DFT results

When a (01-18) slab of TcW4 (R-3m) is calculated with DFT (r2SCAN), the work function is 4.56 eV.